At the RPBE ΔSCF on r²SCAN+rVV10 geometries level, a surface Ru atom (bonded to H and 9 Ru, and to Si of the adsorbate; 0.1 Å above the adsorbate-free surface's top heavy atom; one of 2 alike) beside reacted SiH2(NMe2)2 (split into C4H13N2Si (on Ru) and H (on Ru)) on pristine Ru(0001) (θ = 0.99 nm⁻²) (remark: its lab check passed, but had no case like this; other products may be lower) shows an E_B(Ru 3d5/2) (E_F = 0, calibrated to one experimental line) of 279.64 eV and a Ru 3d5/2 binding energy shift relative to the substrate peak of -0.36 eV.